Computed values

Within r2SCAN+rVV10, TiN (100) [Fm-3m] on a Bi2Te2S (0001) [R-3m] substrate, lattice match 2 is found to have a shortest distance across the interface of 3.12 angstrom and an interfacial dipole shift of -1.21 eV.
Ba2SnO4 (001) [I4/mmm] on a ZrO2 (001) [P42/nmc] substrate was studied in r2SCAN+rVV10, where its ideal work of separation (W_sep) equals 0.381 J/m2, its shortest distance across the interface equals 2.87 angstrom and its interfacial dipole shift equals -0.655 eV.
Within r2SCAN meta-GGA, amorphous Sc0.6Hf0.4O1.7 on 4H-SiC (remark: a learned potential made the glass) is found to have an insulator density of 5.95 g/cm3 and an optical dielectric constant of the insulator of 4.08.
Within r2SCAN+rVV10, Pm-3m YB6(111) on I41/amd YPO4(110) (remark: this method failed a lab check: work of separation) is found to have an ideal work of separation (W_sep) of 1.09 J/m2.
Within r2SCAN+rVV10 with HSE06 band edges, Sr3Sn2O7 (100) [Cmcm] on top of Ba2ZrO4 (001) [I4/mmm] is found to have a hole barrier from the film into the substrate of -0.365 eV and an electron barrier from the substrate into the film of -0.845 eV.
Fddd RuGa2(010) on P-3m1 Ge2Sb2Te5(0001) was studied in r2SCAN+rVV10, where its ideal work of separation (W_sep) equals 1.09 J/m2, its shortest distance across the interface equals 2.65 angstrom and its interfacial dipole shift equals 0.614 eV.
Within r2SCAN+rVV10, TiO2 (100) [P42/mnm] on a Gd2O3 (110) [Ia-3] substrate is found to have an ideal work of separation (W_sep) of 1.16 J/m2, a shortest distance across the interface of 1.75 angstrom and an interfacial dipole shift of 2.41 eV.
Within r2SCAN meta-GGA, the interface between TiGe2 and CdS (10-10) is found to have an interfacial energy of 1.02 J/m2.